Simulation summary

LAK on r2SCAN geometries predicts that an O atom (bonded to 2 In and 1 Ga; to 2 In, 1 Ga and 1 Zn without the defect; 2.74 Å from the defect) at an O vacancy with one H 2.3 Å away (charge -1; as H on metal; the missing O was bonded to 2 In and 1 Ga; the metals nearest to the vacant site are Ga at 1.4 Å, In at 1.8 Å, In at 2.2 Å, Ga at 3.3 Å and Zn at 3.5 Å) in amorphous InGaZnO4 (cooled at 3 K/ps) (remark: such values missed their lab check; a learned potential made the glass; metals trap two of the electrons, and in HSE06 such forms are almost never as stable as charge +1) has a C_Q (e²qQ/h) of ¹⁷O of 3.72 MHz.